DFT results

Ga2Te3 (Fd-3) | r²SCAN+rVV10 | density: 5.00 g/cm3 | decomposition energy (negative if stable): 128 meV per atom | crystal binding energy relative to isolated atoms: 2.97 eV atom⁻¹; vs experiment: Ga2Te3 (F-43m): cohesive energy 3.04 eV per atom (heats of formation); Ga2Te3 (cubic, F-43m): density 5.57 g/cm³ (298 K)